Calculations on a C atom (in C4H10O2Sb; bonded to 2 H, O and C; C-O 1.44 Å, C-C 1.51 Å) of the adsorbed product of the step O-H* + Sb(OEt)3 → O-Sb(OEt)2* + EtOH on α-cristobalite SiO2(101) with 4.9 single silanols per nm² (coverage 0.61 per nm²) with r2SCAN ΔSCF on r2SCAN+rVV10 geometries (remark: not checked against measurements; the product may have lower forms; less sure, as electrons probably drifted into a level that the hole pulls down) yield a core-level C 1s binding-energy shift (relative to C bonded to 2 H, O and C in gaseous Sb(OEt)3) of 0.17 eV and a final-state (screening) part of the C 1s shift (relative to C bonded to 2 H, O and C in gaseous Sb(OEt)3) of -0.49 eV.
With PBEsol ΔSCF on r2SCAN+rVV10 geometries, we obtain for a C atom (in C6H17HfN2O; bonded to 2 H, N and C; 2.5 Å above the adsorbate-free surface's top heavy atom) of the adsorbed product of the step O-Hf(NEtMe)3* + H2O → O-Hf(NEtMe)2(OH)* + HNEtMe (earlier: Hf(NEtMe)4 binds at O-H and loses NEtMe as HNEtMe) on amorphous HfO2 bearing 6.7 OH groups per square nanometer (adsorption density 0.84 nm⁻²) (remark: not checked against measurements; one small patch, and a learned potential made the glass; the product may have lower forms) a core-level C 1s binding-energy shift (relative to C bonded to 2 H, N and C in gaseous Hf(NEtMe)4) of -1.10 eV.